CsNO2 in P3_121, no. 152; r2SCAN+rVV10; E_hull (compound itself excluded from the hull) 0 meV atom⁻¹
BaO7S2 in P-1, no. 2; DD-r2SCANH with spin-orbit coupling; DD-r²SCANH direct–fundamental gap difference Eg,dir − Eg 0.14 eV
CsLuS2 in R-3m, no. 166; r2SCAN+rVV10; bulk modulus K 50 GPa
KPtO2 in P2/m; DFT-r2SCAN; computed minimum direct band gap 1.50 eV
CsLaS2 in P-3m1, no. 164; r2SCAN+rVV10; computed minimum direct band gap 3.16 eV
CaGe2Cl4 in P-3m1; r2SCAN+rVV10; crystal density 2.78 g/cc; E_hull (compound itself excluded from the hull) 45 meV atom⁻¹; cohesive energy 3.80 eV per atom
Br3O9P5 in R3m, no. 160; r2SCAN+D4; crystal density 2.66 g/cc
Dy3MgRh3 in R-3, no. 148; DFT-PBE; V/N 20 Å^3/atom
Tl2CoI4 in P21; r2SCAN+U; crystal density 5.63 g/cc; E_hull (compound itself excluded from the hull) -22 meV atom⁻¹
Cu3Pd2Zn2 in R-3m, no. 166; DFT-r2SCAN; bulk modulus K 152 GPa
Br3Cl6Cr2Cs3 in R3m, no. 160; DFT-PBE; largest local moment 2.62 μB; Js 0.00 T; E(lowest non-FM order) − E(FM) -1 meV per magnetic atom
Li5NaO3 in Imm2, no. 44; DFT-r2SCAN; V/N 9 Å^3/atom
Cs3O4Pa in P4/mmm, no. 123; DFT-r2SCAN; magnetization M 0.0 μB/atom
AuBe5-type Ni5Zr in F-43m, no. 216; DFT-r2SCAN; largest local moment 0.70 μB; Js 0.25 T; spin polarization ratio at the Fermi energy (absolute value) 61 %; E(lowest non-FM order) − E(FM) 63.4 meV per magnetic atom
BiBrO in Pnma, no. 62; HSEsol; formation energy -1.1 eV per atom; vs experiment: BiBrO (P4/nmm): formation enthalpy = -297 kJ/mol
NiO2 in Pnnm; DFT-r2SCAN; formation energy -0.9 eV per atom
Ba2VWO6 in Fm-3m; DFT-r2SCAN; V/N 13 Å^3/atom
Br6K2Pt in P2_1/c, no. 14; DFT-HSE06; computed bandgap 2.4 eV
CaO4W in P2/c, no. 13; r2SCAN+U; magnetization M 0.0 μB/atom
CrHO4V in Pm, no. 6; r2SCAN+U+rVV10; E_hull (compound itself excluded from the hull) 17 meV atom⁻¹
Cd9Cl26LiTi4 in R3, no. 146; r2SCAN+U+rVV10; crystal density 3.68 g/cc; E_hull (compound itself excluded from the hull) 51 meV atom⁻¹; DOS(EF) 0.13 per eV per atom
CaO6Si2Zn clinopyroxene; DFT-HSE06; computed minimum direct band gap 6.36 eV
Ba2GdRuO6 in Fm-3m; DFT-r2SCAN; magnetization M 0.0 μB/atom
Au2LuTm in Fm-3m, no. 225; DFT-PBE; V/N 22 Å^3/atom
PbSe in P6_3/mmc, no. 194; r2SCAN+rVV10; formation energy -0.6 eV per atom; vs experiment: PbSe (Fm-3m): formation enthalpy = -99.6 kJ/mol
BaLa2S4 in I-42d; DFT-r2SCAN; crystal density 5.01 g/cc; E_hull (compound itself excluded from the hull) 21 meV atom⁻¹; cohesive energy 5.59 eV per atom; vs experiment: BaLa2S4 (Th3P4 type, I-43d): density = 5.09 g/cm³ (X-ray density)
LiMnS2 in C2/m, no. 12; DFT-r2SCAN; computed minimum direct band gap 0.71 eV
8H-CSi in P6_3mc, no. 186; DFT-PBE; computed bandgap 1.8 eV; vs experiment: band gap = 2.86 eV (8H, indirect, exciton gap)
Mo6Se8Zn in R-3, no. 148; DFT-r2SCAN; formation energy -0.6 eV per atom
EuFeO2 in P4/mmm, no. 123; DFT-r2SCAN; magnetization M 0.8 μB/atom
Al2As4CaGa2 in P-3m1, no. 164; DFT-PBE; crystal density 4.17 g/cc; E_hull (compound itself excluded from the hull) 23 meV atom⁻¹; cohesive energy 3.43 eV per atom
GdH4Y2 in P3m1, no. 156; DFT-r2SCAN; crystal density 5.23 g/cc; E_hull (compound itself excluded from the hull) 49 meV atom⁻¹; cohesive energy 3.72 eV per atom; DOS(EF) 0.34 per eV per atom